Simulation summary

r2SCAN+rVV10 run on InGaAlSb3 in Imm2, No. 44 finished: 44 component of the elastic stiffness tensor in Voigt notation = 36.7 GPa, 55 component of the elastic stiffness tensor in Voigt notation = 36.7 GPa, 66 component of the elastic stiffness tensor in Voigt notation = 19.9 GPa